Computed values

Compound & Symmetry & Case & Functional & Remark & Result \\
\hline
Mg2InAl3O8 & C2/m & neutral Al vacancy (6-fold site), 28-atom cell & vdW-DF-cx & - & net μ$_{spin}$ per cell 3 Bohr magnetons; maximum spin magnetic moment on a single atom 0.579 Bohr magnetons \\
Hf$_3$Zr$_2$TaN$_6$ & P3m1 & C-for-N substitution (site 5 of 6), 1 of 24 replaced & GGA-PBEsol & - & substitutional energy 1.3 eV \\
hexagonal perovskite Ba$_5$Nb$_4$O$_{15}$ & - & Cd-for-Nb substitution (3-fold site), 1 of 4 replaced & GGA-PBEsol & - & net μ$_{spin}$ per cell 3 Bohr magnetons; maximum spin magnetic moment on a single atom 0.890 Bohr magnetons \\
HfFe$_4$Al & F$\bar{4}$3m & W-for-Hf substitution, 1 of 4 replaced & r²SCAN & - & DOS near E$_F$ (about ±0.4 eV) 0.636 states/eV per atom; electron spin polarization in an energy window around E$_F$ -2.93 %; net μ$_{spin}$ per cell 29.84 Bohr magnetons; maximum spin magnetic moment on a single atom 2.259 Bohr magnetons \\
Zr$_3$MoRh$_2$ & P$\bar{3}$m1 & - & r²SCAN+SOC & - & DOS near E$_F$ (about ±0.4 eV) 0.530 states/eV per atom \\
ZnV$_2$O$_4$ & R3m & neutral Zn monovacancy (4-fold site), 28 atoms per supercell & GGA-PBEsol & - & DOS near E$_F$ (about ±0.4 eV) 0.587 states/eV per atom; electron spin polarization in an energy window around E$_F$ 82.60 %; net μ$_{spin}$ per cell 14 Bohr magnetons; maximum spin magnetic moment on a single atom 1.497 Bohr magnetons \\
La$_2$ZrTiSi$_2$ & P$\bar{4}$m2 & - & WC & doubtful: it includes the strain energy of another functional's geometry & LaZrSi–LaTiSi mixing energy (P4/nmm endmembers as reference) 6.465 meV/atom \\
MgCd3Hg2Te6 & P1 & Sb substituting for Te (site 1 of 6), 1 in 12 & GGA-PBEsol & - & substitutional energy 1.6 eV \\